{"compound": "CHF₃ adsorbed on the clean MgO(100) surface", "system": "adsorbed without dissociation, 0.71/nm²", "method": "r2SCAN+rVV10", "shortest adsorbate–surface F–Mg distance [Å]": 2.50, "largest change in carbon-fluorine bond length on adsorption [Å]": 0.013, "largest change in carbon-hydrogen bond length on adsorption [Å]": -0.003}